DFT results

Within HSE, Ru_{i} in monoclinic hafnia [#14] (M_tot = 1 μ_B at q = +1, M_tot = 0 μ_B at q = 0) (remark: the host also self-traps holes; such barriers missed their lab check, and real ones can be far lower) is found to have a non-radiative hole-capture barrier by Marcus theory, starting from charge state 0 of 2.41 eV.

Os_{i} in diamond cubic silicon [#227] (M_tot = 1 μ_B at q = +1, M_tot = 2 μ_B at q = 0) was studied in r²SCAN (remark: such barriers missed their lab check, and real ones can be far lower), where its non-radiative hole-capture barrier by Marcus theory, starting from charge state 0 equals 0.19 eV.

O_{i} in alpha-gallium nitride (M_tot = 1 μ_B at q = +1, M_tot = 0 μ_B at q = 0) was studied in HSE (remark: the same atoms are lower as another defect; other motions may carry the capture; such barriers missed their lab check, and real ones can be far lower), where its Marcus-theory energy barrier to electron capture, initial charge +1 equals 0.20 eV.

Mg_{Si} in beta-silicon nitride [#176] (M_tot = 1 μ_B at q = -1, M_tot = 0 μ_B at q = -2) was studied in HSE (remark: such barriers missed their lab check, and real ones can be far lower), where its non-radiative hole-capture barrier by Marcus theory, starting from charge state -2 equals 0.09 eV.